Calculated properties

baddeleyite-type HfO2, complex formed by Sc on the Hf site and Si on the Hf site, energetically preferred configuration in each charge state
functional: r²SCAN
remark: not checked against measurements
E(2-/-) - E_VBM: 4.01 eV
pressure coefficient of ε(-1/-2) − E_V: 28 meV/GPa
d[E_C − ε(-1/-2)]/dP: -23 meV/GPa

alpha-quartz SiO2 (P3_221), complex formed by Al on the Si site and interstitial Na, energetically preferred configuration in each charge state
functional: DD-r2SCAN
remark: the supercell may bias an open shell's anisotropy; not checked against measurements
dE_f/dε_∥ ((001) biaxial strain, tension positive, charge state +1, E_F = E_VBM): -106 meV/%
strain derivative of the defect formation energy for uniaxial stress along [100] (tensile strain positive), charge state +1, E_F at the VBM, minimum over defect orientations: -73 meV/%
formation energy change per unit tensile strain under [100] uniaxial stress, highest value over orientations, q = +1, E_F at the valence band maximum: 7 meV/%

zincblende BP, Rh on the B site
functional: r²SCAN
Bader charge of the Rh atom in charge state +2: -0.20 e
Bader charge of the Rh atom in charge state +1: -0.26 e
Bader charge of the Rh atom in charge state 0: -0.28 e
Bader charge of the Rh atom in charge state -1: -0.36 e

pre-reaction adduct of the vapor-phase abstraction Sc(N(CH3)2)3 + CH3 → Sc(CH3NCH2)(N(CH3)2)2 + CH4, in the doublet electronic state
functional: ωB97X-D3(BJ)
S − ΣS(free reactants) at 298 K, 1 bar: -131.7 J/(mol K)
internuclear distance R(Sc–C) of the additional bond between the two reactant fragments: 2.23 Å
Sc–C Mayer BO (additional inter-reactant bond): 0.97
net Hirshfeld charge on the first reactant moiety: 0.31 e
net spin population on the first reactant fragment: 1.00

an N dangling bond (backed by two Ga and one Al) with added F near the interface of Si3N4 on the polar faces of Al0.25Ga0.75N, 1.1 Å into the Al0.25Ga0.75N from interface 2, the N face, (000-1), of Al0.25Ga0.75N against Si3N4
functional: r²SCAN
remark: one site in one model; the site was built around H, so may be tight; a lower structure may be missing; the passivant doesn't stay bonded at the defect; the defect moves or rebonds away from this site; not checked against measurements
fluorine binding energy (> 0 if bound) relative to the interstitial 6.0 Å within Al0.25Ga0.75N, E_F at mid-gap of Al0.25Ga0.75N: 0.80 eV
E_bind(F) w.r.t. F_i 6.0 Å into Al0.25Ga0.75N, positive if bound, E_F at CBM(Al0.25Ga0.75N): 0.74 eV

atomic H adsorbed on Al/Ni-terminated NiAl(110) precovered with 1.2 iPr-dad per nm², 1.64 nm² cell, iPr-dad: 1,4-diisopropyl-1,4-diazabutadiene
functional: RPBE//rev-vdW-DF2
remark: the same calculation in rev-vdW-DF2 missed its lab check on clean surfaces
formation energy referenced to gas-phase H2: -0.17 eV

Ru(0001) surface with a (2×2) overlayer of O in hcp hollows at 0.25 ML coverage, band of the symmetric Ru-O stretch of O bonded to Hf and two Ru (one mode per cell) at the reacting site after the step HfCl4 → HfCl3* + Cl*, 1.0 nm² supercell
functional: rev-vdW-DF2
remark: such values missed their lab check in r2SCAN+rVV10; the product may have lower forms
harmonic frequency: 377 1/cm

4H-SiC, Au on the Si site, 4H polytype, charge -2, spin 1/2, on the hexagonal site of Si, about Cs symmetry, nucleus: C with 4 Si at 1.87 to 1.90 Å, 4.76 Å from the atom with the most spin, mean of 2 alike
functional: HSE06
carbon-13 contact hyperfine coupling: 13.7 MHz
b(¹³C) (where A∥ = a + 2b): 5.12 MHz
N↑ − N↓ in the atom's Voronoi cell: 0.043 electrons
PAW-sphere s spin population of the atom: 0.003 electrons
net p-electron spin within the atom's projector augmented-wave sphere: 0.027 electrons

amorphous In-Ga-Zn-O (In:Ga:Zn = 1:1:4), O atom (bonded to 4 Zn; 3.97 Å from the defect) at interstitial H (charge -1; as a hydroxyl; nearest metals Zn at 2.5 Å, Zn at 2.5 Å, Zn at 2.5 Å, Zn at 2.8 Å and Ga at 3.2 Å)
functional: r²SCAN
remark: not checked against measurements; a learned potential made the glass; it may ionize in a larger cell; metals trap two of the electrons, and in HSE06 such forms are almost never as stable as charge +1; without the cell's charged background, about 0.2 eV higher per unit of positive charge; with the core hole its sign may differ
initial-state O 1s core-level binding energy shift relative to the O average in the defect-free film: 0.33 eV
O 1s binding energy shift in the initial-state approximation, relative to the same atom without the defect: 0.23 eV

tetragonal Os2Al3 (I4/mmm), unsupported nanowire of diameter 1.34 nm with its axis along [100], made, periodic Al19Os13 cell of 32 atoms, current parallel to the wire, at 300 K
functional: PBEsol on rescaled r2SCAN geometries
remark: not checked against measurements; functionals differ widely on its moments; its moments gain little, and may vanish with more k-points
ballistic conductance: 11.9 G₀
specific ballistic conductance G_b/A: 0.655 ×10¹⁵ S/m²
specific ballistic conductance (G/A) divided by its bulk value: 1.18
conductivity normalised by its bulk value at the same constant τ: 0.843

amorphous In-Ga-Zn oxide (In:Ga:Zn = 2:1:1), O atom (neighbours Ga at 1.96 Å (which has 5 O), Zn at 1.98 Å (4 O), Zn at 2.13 Å (5 O), In at 2.14 Å (6 O); 2.62 Å from the defect) at interstitial H (charge -1; as H on metal; nearest metals Ga at 1.6 Å, In at 2.6 Å, Ga at 2.7 Å, Zn at 2.7 Å and Ga at 2.8 Å)
functional: r²SCAN
remark: such values missed their lab check; a learned potential made the glass; usually not the lowest form at this charge
electric quadrupole coupling constant C_Q of the O-17 nucleus: 2.63 MHz
asymmetry η_Q of the quadrupole coupling tensor: 0.54

tetragonal Al2SbAs (P-4m2), interstitial Na, ordered alloy, elemental reference states for all atomic chemical potentials
functional: HSE06
remark: a lower state may be missing; not checked against measurements
formation energy (E_F = E_g/2): 0.28 eV
most stable charge state with the Fermi level at midgap: 1 e
formation energy (charge +1, Fermi level at VBM): -0.40 eV

m-HfO2 (space group P21/c) with substitutional Al at 3.12% of cation sites and H at 1.56% of anion sites, zero external stress, random alloy modelled by one Hf31AlO63H SQS
functional: r2SCAN+rVV10
remark: not checked against measurements
VRH bulk modulus: 195 GPa
polycrystalline shear modulus in the Hill approximation: 99 GPa

wurtzite AlN (P6_3mc), complex formed by Hf on the Al site and a missing N atom, M_tot = 1 μ_B at q = +1, M_tot = 2 μ_B at q = 0
functional: DD-r2SCAN
remark: such barriers missed their lab check, and real ones can be far lower
electron capture barrier E_b (classical, CCD, initial charge state q = +1): 1.58 eV
non-radiative electron-capture barrier by Marcus theory, starting from charge state +1: 1.39 eV

N2H4* → NH2NH* + H*, Rh(111), 2.5 Me-amd nm⁻² precoverage, 1.57 nm² cell, Me-amd: N,N'-dimethylacetamidinate
functional: RPBE//rev-vdW-DF2
remark: the clean surface's cell may differ in width
E_TS(covered) − E_TS(clean), both relative to the gas phase: 0.54 eV

Ta(110) with 7.3 F per nm² on its terrace, etch step *TaO + *F → TaOF(g) (the Ta is an adatom, and takes F from the terrace), 1.23 nm² cell
functional: r2SCAN+rVV10
ZPE correction to the activation energy: -0.03 eV
ZPE correction to ΔE_r to the separated products: -0.04 eV

polar o-phase (Pca21) Hf0.5Zr0.5O2 (010) film with 6 layers of metal ions and vacuum on both sides, spontaneous polarization along c, Hf/Zr/Hf/Zr plane sequence, top and bottom surfaces each with 2 HCl added per 27 Å²
functional: r2SCAN on r2SCAN+rVV10 geometries
remark: not checked against measurements; the bare film is only metastable
adsorption energy per HCl relative to the bare film (negative if favorable): -1.835 eV

rocksalt MgO, complex formed by Li on the Mg site and a missing O atom, charge 0, spin 1/2, about C4v symmetry, nucleus: Mg with 5 O at 2.04 to 2.12 Å, 3.12 Å from the atom with the most spin, mean of 4 alike
functional: HSE06
remark: the isotropic part lacks core polarization
²⁵Mg A-tensor eigenvalue closest to zero: -11.5 MHz
intermediate-magnitude principal value of the ²⁵Mg hyperfine tensor: -11.5 MHz
²⁵Mg HFC principal component A_ii (largest in magnitude): -15.9 MHz

CoSi2(111) (Si-terminated)/3C-SiC(111) (Si-terminated) CSL interface with Mn in place of Co, interfacial solute density of one atom per 1.10 nm², 9:13 surface cells in coincidence at 13.9°, SiC side strained by 1.5% and 1.5%
functional: PBEsol
remark: the same calculation in r2SCAN missed its lab check; an idealized interface, with no sites tried inside the SiC
Δ(2γ_int) per solute atom in the Rice-Wang model, solute on the CoSi2 fracture surface (negative = embrittling): 0.14 eV

CuAu-I ordered InGaAs2 (P-4m2), S on As's site next to a vacancy of Ga, In and Ga in alternate (001) planes (the real alloy is mostly random), charge -2, Cs symmetry, local vibrational mode: the 2nd highest of 2
functional: PBEsol at r2SCAN's lattice
harmonic vibrational frequency (64-site supercell, single k-point): 277 1/cm

α-AlF3(01-12) at its fivefold-coordinated site, reaction Al(OiPr)* + 2 F* → Al vacancy + AlF2(OiPr)(g) at a top Al atom (originally bonded to 5 F), surface unit cell of 1.92 nm²
functional: r2SCAN+rVV10
remark: not checked against measurements
energy cost of releasing the etch product from the surface into the gas phase: 6.25 eV

fragmentation of BH2N(C(CH3)(NCH(CH3)2))(CH(CH3)2) adsorbed on Cu(111) into the surface species BH2 and N,N'-diisopropylacetamidinate, iPr-amd: N,N'-diisopropylacetamidinate
functional: r2SCAN+rVV10//rev-vdW-DF2
remark: the same calculation in rev-vdW-DF2 missed its lab check; a lower, chelated state may have been missed
E_TS − E_IS, with the adsorbed reactant as initial state: 1.15 eV

amorphous In-Ga-Zn-O (In:Ga:Zn = 3:1:1), In atom (neighbours O at 2.09, 2.12, 2.14 and 2.21 Å; H at 1.75 Å; nearest metal Ga at 3.11 Å; 1.75 Å from the defect) at an O vacancy with one H 2.2 Å away (charge -1; as H on metal; the missing O was bonded to 4 In; the metals nearest to the vacant site are In at 1.8 Å, In at 2.0 Å, In at 2.4 Å, In at 2.6 Å and In at 3.7 Å)
functional: LAK on r2SCAN geometries
remark: such values missed their lab check, which had only other elements; a learned potential made the glass; it may ionize in a larger cell; metals trap two of the electrons, and in HSE06 such forms are almost never as stable as charge +1
¹¹⁵In quadrupolar coupling constant C_Q: 279 MHz
asymmetry η_Q of the quadrupole coupling tensor: 0.82

thermal atomic layer deposition of NiSi from Ni(CO)4 followed by SiH2I2 on the mixed Ni/Si-terminated NiSi(111) surface, doses: 10 Pa for 2 s then 100 Pa for 10 s, with 5 s purges
functional: a mean-field microkinetic model on r2SCAN+rVV10//rev-vdW-DF2 (worse than guessing on published processes)
remark: this model missed its lab check; growth from the precursor alone may be false; the model has no sink for the precursor's carbon, so any that stays limits growth; some by-products' volatility is assumed; self-limited growth, off the film's composition
net growth per cycle (GPC) of Ni at 300 °C: 8.5 atoms/nm²
net growth per cycle (GPC) of Si at 300 °C: 5.6 atoms/nm²